DFT results

Task: estimate the DFT (r2SCAN) result for monoclinic P21/c ZrO₂ doped with 6.25% Si on the cation sites (fully relaxed, single Zr₃₀Si₂O₆₄ SQS) (remark: not checked against measurements).
Answer: calculated band gap (counting any defect levels) 4.3 eV

Q: What does r2SCAN+rVV10 give for monoclinic (P21/c) ZrO2 (clamped to the polar phase's (111) plane at +1% biaxial strain, in its own lowest orientation) (remark: not checked against measurements)?
A: The calculated band gap is 4.5 eV.

Task: estimate the DFT-LDA result for monoclinic (P21/c) ZrO2 with Al on 6.25% of the cation sites, compensating vacancies on 1.56% of the O sites and uncompensated vacancies on 1.56% of the O sites (stress-free, one quasi-random Zr30Al2O62 cell) (remark: not checked against measurements).
Answer: calculated band gap (counting any defect levels) 0.7 eV

Task: estimate the HSE06 on r2SCAN+rVV10 geometries result for wurtzite-type Al₀.₆₇Sc₀.₃₃N with boron substituted on 16.7% of the cation sites (fully relaxed, single Al₂₄Sc₁₆B₈N₄₈ SQS) (remark: this method missed its lab check).
Answer: calculated band gap (counting any defect levels) 3.4 eV

Task: estimate the HSE06 on r2SCAN+rVV10 geometries result for wurtzite AlN with La on 4.17% of the cation sites (stress-free, one quasi-random Al46La2N48 cell, uniform polarization reversal through the layered hexagonal structure).
Answer: calculated band gap (at the transition state) 4.1 eV

Task: estimate the HSE06 on r2SCAN+rVV10 geometries result for a perovskite SrTiO₃/BaZrO₃ (110) superlattice (2 cation planes alternating with 2, P2 cell under zero external stress) (remark: not checked against measurements; its symmetry isn't settled).
Answer: calculated band gap 4.0 eV

Task: estimate the HSE06 on r2SCAN+rVV10 geometries result for tetragonal ZrO₂ in P42/nmc with non-compensating O vacancies at 3.12% of the O sites (no applied stress or strain, modeled with a Zr₃₂O₆₂ cell) (remark: not checked against measurements).
Answer: calculated band gap (counting any defect levels) 1.9 eV

Q: What does hybrid DFT (HSE06) give for t-Hf₀.₅Zr₀.₅O₂:Cr (P42/nmc) with 18.8% Cr on the cation sublattice and 4.69% charge-compensating V_O on the O sublattice (fully relaxed, single Hf₁₃Zr₁₃Cr₆O₆₁ SQS) (remark: not checked against measurements; the tetragonal cell is distorted, and is tetragonal only on average)?
A: The calculated band gap (counting any defect levels) is 3.4 eV.

Q: What does HSE06 on r2SCAN+rVV10 geometries give for strontium-doped ZrO₂ in the polar Pca2_1 phase, Sr on 3.12% of cation sites with compensating V_O on 1.56% of O sites (ε_xx = ε_yy = +2% referred to the polar phase's (111) plane, this phase's own lowest-energy orientation, one SQS realization, Zr₃₁SrO₆₃) (remark: not checked against measurements)?
A: The calculated band gap (counting any defect levels) is 5.1 eV.

Task: estimate the HSE06 on r2SCAN+rVV10 geometries result for tetragonal (P42/nmc) HfO2 with Al on 12.5% of the cation sites and compensating vacancies on 3.12% of the O sites (clamped to the polar phase's (111) plane at 0% biaxial strain, in its own lowest orientation, one quasi-random Hf28Al4O62 cell) (remark: not checked against measurements; the tetragonal cell is distorted, and is tetragonal only on average).
Answer: calculated band gap (counting any defect levels) 5.9 eV

Task: estimate the DFT (PBEsol) result for P21/c ZrO₂ with N substituting on 3.12% of anion sites, charge-balanced by O vacancies at 1.56% site concentration (epitaxially constrained to the polar phase's +2% biaxially strained (001) plane, in its own most stable orientation, Zr₃₂O₆₁N₂ cell) (remark: not checked against measurements).
Answer: calculated band gap (counting any defect levels) 3.4 eV

Q: What does DFT (PBEsol) give for Zn/Si co-substituted wurtzite AlN with cation-site fractions of 8.33% Zn and 8.33% Si ((0001) film, ε_xx = ε_yy = -2%, single SQS cell (Al₄₀Zn₄Si₄N₄₈)) (remark: the same calculation in HSE06 missed its lab check)?
A: The calculated band gap (counting any defect levels) is 3.3 eV.

Task: estimate the DFT-LDA result for wurtzite-type ZnO with magnesium substituted on 16.7% of the cation sites (fully relaxed, single Zn₄₀Mg₈O₄₈ SQS) (remark: the same calculation in HSE06 missed its lab check).
Answer: calculated band gap (counting any defect levels) 1.2 eV

Task: estimate the HSE06 on r2SCAN+rVV10 geometries result for wurtzite-type ZnO with magnesium substituted on 16.7% of the cation sites ((0001) thin film, -3% epitaxial strain, one Zn₄₀Mg₈O₄₈ SQS supercell, lowest unconstrained path found for ferroelectric switching of 48 f.u.).
Answer: calculated band gap (at the transition state) 2.9 eV

Q: What does r2SCAN+rVV10 give for Ca-doped monoclinic Hf₀.₅Zr₀.₅O₂ (P21/c) with Ca on 3.12% of cation sites and charge-compensating vacancies on 1.56% of O sites (ε_xx = ε_yy = -3% referred to the polar phase's (001) plane, this phase's own lowest-energy orientation, one SQS realization, Zr₁₆Hf₁₅CaO₆₃) (remark: not checked against measurements)?
A: The calculated band gap (counting any defect levels) is 4.1 eV.

Task: estimate the hybrid DFT (HSE06) result for tetragonal (P42/nmc) ZrO2 with Ge on 3.12% of the cation sites (stress-free, one quasi-random Zr31GeO64 cell) (remark: not checked against measurements).
Answer: calculated band gap (counting any defect levels) 5.7 eV